DFT results

single-layer α-In2Se3 (tetrahedral In down) on a Mo(100) electrode by r2SCAN+rVV10 with HSE06 band edges (remark: the sheet didn't stay whole; this method failed a lab check: a barrier's change between two contacts, against spectra) => φBn 0.429 eV, φBp 1.109 eV